Calculations on a (0 1 0)-oriented orthorhombic Pt-Au-Ag compound PtAu4Ag surface [Cmc21] (d_slab = 14.8 Å) with r2SCAN yield a γ_surf of 1.0 J/m².